DFT results

| crystal | case | functional | remark | ΔIP vs. bare film (bulk VBM reference, mean of both surfaces) [eV] |
|---|---|---|---|---|
| vacuum-separated ZrO<sub>2</sub> (111) slab containing 5 cation planes and constructed from the non-centrosymmetric orthorhombic structure (space group Pca2_1) | polar axis c, with 1 HF taken up on each face per 46 Å² cell | one-shot HSE06 on r2SCAN+rVV10 orbitals and geometries | not checked against measurements; it may have no barrier to the lower form; sensitive to the arrangement of H; only metastable | 0.38 |
| a free-standing (001) film of 4 cation layers cut from monoclinic (P21/c) HfO2 | with 2 H2O taken up on each face per 26 Å² cell | one-shot HSE06 on r2SCAN+rVV10 orbitals and geometries | not checked against measurements; sensitive to the arrangement of H | -1.52 |
| vacuum-separated Hf<sub>0.5</sub>Zr<sub>0.5</sub>O<sub>2</sub> (001) slab containing 3 cation planes and constructed from the non-centrosymmetric orthorhombic structure (space group Pca2_1) | polar axis c, Hf and Zr in alternate planes, with 2 H2O taken up on each face and 1 × (H⁺ taken off on the positive face and H⁺ added on the negative face) per 26 Å² cell | one-shot HSE06 on r2SCAN+rVV10 orbitals and geometries | not checked against measurements; sensitive to the arrangement of H | -1.59 |
| freestanding anatase-phase (I41/amd) TiO<sub>2</sub> nanosheet with (001) faces and 6 cation layers | 2×2 cell, with 6 HF taken up on each face per 57 Å² cell | one-shot HSE06 on r2SCAN+rVV10 orbitals and geometries | not checked against measurements; some molecules are loosely bound and turn easily; sensitive to the arrangement of H | 0.65 |
| freestanding GaN thin film with (11-20) orientation and 10 cation layers derived from the wurtzite structure (P63mc) | with 3 H2O taken up on each face per 29 Å² cell | one-shot HSE06 on r2SCAN+rVV10 orbitals and geometries | not checked against measurements; some molecules are loosely bound and turn easily; sensitive to the arrangement of H | -0.25 |
| freestanding (100)-oriented film of θ-phase Al<sub>2</sub>O<sub>3</sub> (C2/m, 6 cation layers thick) | indexed on a 11.8 × 2.9 × 5.6 Å cell, 2×1 cell, with 2 × (O replaced by NH) on each face per 33 Å² cell | one-shot HSE06 on r2SCAN+rVV10 orbitals and geometries | not checked against measurements; sensitive to the arrangement of H | -1.23 |
| substrate-free cubic CeO<sub>2</sub> film (Fm-3m fluorite phase, (110) orientation, 8 cation layers) | with 1 NH3 taken up on each face per 42 Å² cell | one-shot HSE06 on r2SCAN+rVV10 orbitals and geometries | not checked against measurements; sensitive to the arrangement of H | -0.62 |